Calculated properties

the gas-phase dissociative ionization e⁻ + AsMe2(NEt2) → AsMe(NEt2)⁺ + CH3 + 2 e⁻ was studied in B2GP-PLYP-D3(BJ)//ωB97X-D3(BJ) (remark: not checked against measurements), where its thermodynamic threshold energy at 0 K equals 8.62 eV.
The vacancy–Ca complex (VAl–CaAl) in theta-alumina (most stable configuration on the diffusion path) was studied in r²SCAN (remark: depends on the cell's size; a rival form or path lies close; not checked against measurements), where its algebraically smallest eigenvalue of Pij, the elastic dipole tensor, in the -4 charge state with EF at the valence-band edge (positive if the crystal expands) equals -3.0 eV, its middle principal elastic dipole moment at charge -4, Fermi level at VBM (sign convention: positive expands the crystal) equals 18.0 eV and its largest principal value of the elastic dipole tensor in charge state -4 with the Fermi level at the VBM (positive for lattice expansion) equals 35.3 eV.
Within r²SCAN+rVV10//rev-vdW-DF2, atomic O adlayer on Al-terminated Ni2Al3(10-11) (in-plane cell area 1.21 nm²) (remark: not checked against measurements; the surface itself rearranges; may be far too high, as forms that rebuild the surface were set aside) is found to have a mean reaction energy per adsorbate for forming the adlayer from O2(g), at 13.2 nm⁻² of -4.58 eV and a mean reaction energy per adsorbate for forming the adlayer from O2(g), at 15.7 nm⁻² of -4.43 eV.
Pb incorporated on the Hf sublattice (PbHf) in monoclinic hafnium oxide (charge -1, spin 1/2, about C1 symmetry, nucleus: O with 2 Hf at 1.99 to 2.08 Å and 1 Pb at 2.18 Å, 2.18 Å from the atom with the most spin) was studied in DD-PBE0 on HSE06 geometries (remark: this charge is never the stable one), where its ¹⁷O isotropic hyperfine coupling constant equals -63.7 MHz, its axial component of the ¹⁷O hyperfine tensor, (A∥ − A_iso)/2 equals -15.4 MHz, its ¹⁷O NQCC equals -2.62 MHz and its local spin population from Voronoi analysis equals 0.094 electrons.
Within r²SCAN on r²SCAN+rVV10 geometries, a surface Cu atom (bonded to H and 8 Cu; level with the adsorbate-free surface's top heavy atom; one of 4 alike) beside reacted trisilylamine (split into H8NSi3 (on Cu) and H (on Cu)) on bare Cu(100) (coverage 0.99 per nm²) (remark: other products may be lower) is found to have a Bader atomic charge q(Cu) in the electronic ground state of 0.05 e, a Bader charge of Cu with the core hole (hole charge included) of 0.52 e and a spread of the Cu 2p3/2 initial-state shifts across like atoms (highest minus lowest) of 0.20 eV.
Within r²SCAN+rVV10, the reaction Si-C + H2S → Si-SH + H-C of one molecule with one Si-C bond in hydrogenated amorphous silicon carbide (a-SiC:H, 42 at.% H, Si40C44H60 cell) (one representative site: d(Si–C) = 1.86 Å, attacked Si neighbors 1 H + 3 C, leaving C neighbors 4 Si, ∠Si–C–Si = 95°, 104°, 109° from this bond) (remark: this method missed its lab check on reaction energies; the glass is a bond-switching model) is found to have a Gibbs energy of reaction ΔrG (25 °C, all partial pressures 1 bar) of 2.07 eV, a Gibbs energy of reaction ΔrG (400 °C, all partial pressures 1 bar) of 2.72 eV and a Gibbs energy of reaction ΔrG (900 °C, all partial pressures 1 bar) of 3.53 eV.
Within rev-vdW-DF2, the band of the antisymmetric Hf-N stretch of N bonded to two C and Hf (mixed with the rock of CH3 bonded to N; symmetric N-C stretch of CH3 bonded to N; 2 modes per cell) at the reacting site after the step Si-H* + Hf(NMe2)4 → Si-Hf(NMe2)3* + HNMe2 on H-terminated Si0.5Ge0.5(100)-(2×1) (one H per dimer atom) (in-plane cell area of 1.2 nm²) (remark: one random arrangement of the alloy; the product may have lower forms) is found to have an intensity-weighted ⟨ν̃_harm⟩ of 530 cm^-1.
Within r²SCAN, the Zn–S complex (ZnGa–SO) in beta-gallium oxide (charge state +3, Ga site with 6 O neighbours at 1.94–2.08 Å and O site with 4 Ga neighbours at 1.87–2.07 Å) is found to have a Bader effective charge of an individual O atom at a distance of 2.0 Å from the defect center of -1.28 e, a Bader effective charge of an individual O atom at a distance of 2.1 Å from the defect center of -1.28 e, an average net Bader charge of 2 oxygen atoms at a distance of 2.3 Å from the defect centre of -1.29 e, a Bader effective charge of an individual O atom at a distance of 2.7 Å from the defect center of -1.27 e, an average net Bader charge of 2 gallium atoms at a distance of 2.9 Å from the defect centre of 1.95 e and a Bader effective charge of an individual O atom at a distance of 3.0 Å from the defect center of -1.28 e.